Hf2SnS2Se4 (No. 156), uniaxial strain ε = +1% along [11-20] by HSE06+D3(BJ) -> calculated electronic band gap 0.96 eV
KSePS (Cc) by evGW0@r²SCAN -> calculated electronic band gap 3.19 eV
BaGa2Se4 (No. 66) by HSE -> calculated electronic band gap 2.88 eV
CdHg3Zn4Se8 (No. 156) by B1WC -> calculated electronic band gap 0.66 eV
In2AlGa3P6 (No. 1) by GGA-PBEsol -> calculated electronic band gap 1.42 eV
Ge3Ga3Sb3SeS2 (P31m), -1% uniaxial strain along [11-20] by HISS -> calculated electronic band gap 1.00 eV
Y2PtAl (Amm2) by HSE -> calculated electronic band gap 0.00 eV
HfNbBN (No. 160), in the unit cell of HfNbCN by HSE -> calculated electronic band gap 0.00 eV
AlInGa2S4Se2 (No. 1), uniaxial ε_[010] = +2.4%, ε⊥ = 0 by DD-RSH-CAM -> calculated electronic band gap 2.11 eV
Rb3Na3As2 (No. 166) by HSE -> calculated electronic band gap 0.60 eV
Sc2HfCu (No. 123), uniaxial strain ε = -1% along [001] by LAK -> calculated electronic band gap 0.00 eV
CaAuAs (P63mc) by HSE -> calculated electronic band gap 0.00 eV
Ga2AlBSb4 (P-42m) by HSE -> calculated electronic band gap 0.56 eV
RbIrS2 (No. 166), in the unit cell of CsIrS2 by vdW-DF-cx -> calculated electronic band gap 1.11 eV
CaPdH4 (No. 71) by HSE -> calculated electronic band gap 1.51 eV
Ba2SrO3 (No. 71), uniaxial strain ε = -1.5% along [010] by DD-r²SCANH -> calculated electronic band gap 4.47 eV